Simulation summary

We ran PBEsol on the band of the bend of OH bonded to Si (mixed with the motion of the slab's own bonds; the lower in wavenumber of 2 such; one mode per cell) at the reacting site after the step Ru(chd)(CO)3 → Ru(chd)(CO)2* + CO (chd = 1,3-cyclohexadiene) on α-cristobalite SiO2(101) with 4.9 single silanols per nm² (1.6 nm² cell) (remark: not checked against measurements; the product may have lower forms) and found that its infrared intensity per cell for polarization perpendicular to the surface is 66 km/mol.